crystal & symmetry & functional & V/N [Å³/atom] \\
\hline
ScIn8 & I4/mmm & r²SCAN & 24.8 \\
Cs₂GeI₄ & Fmm2, #42 & r2SCAN+rVV10 & 46.2 \\
Y₃Fe₂Ge₃ & Cmcm, #63 & r²SCAN & 19.8 \\
CaTe3 & I4/mmm & r2SCAN+rVV10 & 32.3 \\